Calculated properties

At the HSE06 level, InPO2 (No. 166) shows an E_form of -0.81 eV per atom.
At the MS-B86bl level, CSbO3 (No. 166) (remark: doubtful: it includes the strain energy of another functional's geometry) shows an E_form of -0.98 eV per atom.
At the PBEsol level, HfZr4Ag (No. 123) shows an E_form of -0.04 eV per atom.
According to r2SCAN, Nb3Ge (Pm-3m) has an E_form of -0.25 eV per atom.